[r²SCAN] K₂UOS₃ (Pnma): cell volume per atom = 26.1 A^3/atom
[r²SCAN] alpha-BeSO₄: elongation ratio of the Wulff shape = 1.14, flatness of the minimum-surface-energy crystal shape = 1, area fraction of the dominant facet family in the Wulff shape = 62 %, average surface energy of the equilibrium crystal shape = 0.59 J m-2, formation energy of a 5 nm nanoparticle = -1.922 eV per atom, Wulff shape sphericity Ψ = 0.901
[r2SCAN+rVV10] LiTaWO6 (R3): magnetic moment per atom = 0.00 Bohr magnetons per atom
[vdW-DF3-opt2] NdRhCl (R-3m): density ρ = 6.29 g/cm^3, decomposition energy (negative if stable) = 77 meV per atom, density of states at the Fermi level = 0.13 per eV per atom
[r²SCAN] Ba₂Ti₂O₅ (P4/mmm): formation energy per atom = -3.14 eV per atom
[r²SCAN] Cu₃AsSe₂S₂ (C2): B0 = 74 GPa
[r²SCAN] Rh₃Ge₂Si (P1): G-modulus = 57 GPa, E = 137 GPa
[r2SCAN, against HSE06's band edges] γ-Mg₂GeO₄, V_O defect: oxygen vacancy donor level below the conduction band minimum = 2.63 eV, min(ET − EV, EC − ET) for the deepest defect level = 2.59 eV
[r²SCAN] CaGa₂Al₂ (I4/mmm): density ρ = 3.94 g/cm^3, decomposition energy (negative if stable) = -35 meV per atom, E_coh = 3.40 eV per atom, density of states at the Fermi level = 0.31 per eV per atom
[HSE06] Al₅₄AsN₅₃ (R3): theoretical VBM–CBM gap = 4.55 eV
[r²SCAN] ErAsO4 (I41/amd): density ρ = 6.64 g/cm^3, decomposition energy (negative if stable) = -286 meV per atom
[HSE06] In₇GaO₁₂ (C2/c) (remark: or more): minimum same-k energy spacing from the lowest conduction band to the next near the conduction band minimum in HSE06 = 3 eV
[r2SCAN+rVV10] Ba₃TaAs₃O (Pnma): cell volume per atom = 31.6 A^3/atom
[r²SCAN] Sr3Bi2O (Cmcm): density ρ = 6.20 g/cm^3, decomposition energy (negative if stable) = 35 meV per atom, E_coh = 3.77 eV per atom, density of states at the Fermi level = 0.15 per eV per atom
[the study of adsorption in HSE06 (starting from r2SCAN's structures)] T2-MgAl2C2 (P-3m1), (0001) surface: E_ads of CO (HSE06) = -0.89 eV
[a hydrogen-like model (on r2SCAN+rVV10's band mass)] TiS2 (R-3m), interstitial N (remark: a hydrogen-like estimate): acceptor energy level EA measured from the top of the valence band = 0.00 eV, min(ET − EV, EC − ET) for the deepest defect level = 0.00 eV
[r²SCAN] Pd8Te (I4/mmm), (301) surface: E_surf = 1.25 J m-2
[HSE06] LaInO₃ (Pm3̄m): theoretical smallest direct gap = 4.52 eV
[r2SCAN+rVV10] BaGa₂Te₂Se₂ (Cccm): theoretical VBM–CBM gap = 1.32 eV
[r2SCAN+rVV10] BiIn₃Te₃ (Cm): magnetic moment per atom = 0.00 Bohr magnetons per atom
[r²SCAN] NpGa3 (Pm-3m): cell volume per atom = 19.4 A^3/atom
[r2SCAN+rVV10] Cu₂ZnSnTe₃Se (P1): cell volume per atom = 26.8 A^3/atom
[r2SCAN+rVV10] Y₂SiTe (I4₁/amd): cell volume per atom = 27.2 A^3/atom
[r²SCAN] AcCoC2 (Amm2): density ρ = 8.79 g/cm^3, decomposition energy (negative if stable) = 32 meV per atom, E_coh = 6.03 eV per atom, density of states at the Fermi level = 0.32 per eV per atom